| formula | system | theory | remark | in-plane surface stress τ in the direction of the 5.34 Å cell vector (positive in tension) [N/m] | surface stress f⊥ (perpendicular to the 5.34 Å cell edge, positive for tension) [N/m] | magnitude of the surface shear stress along the 5.34 Å cell edge [N/m] |
|---|---|---|---|---|---|---|
| a free-standing (112) film of 6 cation layers cut from anatase (I41/amd) TiO2 | with 1 NH3 taken up on each face per 29 Å² cell | r2SCAN+rVV10 | not checked against measurements | -1.86 | 0.60 | 0.40 |